Computed values

| compound | system | method | remark | mean length of the stretching bonds [Å] |
|---|---|---|---|---|
| clean Rh(111) | band of the N-H stretch of NH bonded to N and two Rh (one mode per cell) at the reacting site after the step N2H4 → NHNH2* + H* (N2H4 dissociates at a bond to H), cell covering 1.0 square nanometres | PBEsol | the product may have lower forms | 1.029 |